DFT results

formula & case & method & remark & ¹⁷O quadrupole coupling constant (C_Q) [MHz] \\
\hline
amorphous In-Ga mixed oxide with a molar In-to-Ga ratio of 1:1 & O atom (bonded to 1 In and 2 Ga; 3.58 Å from the defect) at an O vacancy (charge +2; the missing O was bonded to 1 In and 2 Ga; nearest metals Ga at 1.8 Å, In at 1.9 Å, Ga at 2.9 Å, Ga at 3.2 Å and In at 3.7 Å) & LAK on r2SCAN geometries & such values missed their lab check; a learned potential made the glass & 3.90 \\
glassy Ga2O3 & O atom (bonded to 3 Ga at 1.82 to 2.00 Å), quenched sample no. 6, free of defects & HSE06 on r2SCAN geometries & such values missed their lab check; a learned potential made the glass & 5.86 \\